Benchmark for half-Heusler CuMgBi

Lattice constant a
- calculated, DFT-PBEsol: 6.336 Å
- lab: 6.256 Å (cubic fluorite-like)
- lab: 6.269 Å (cubic)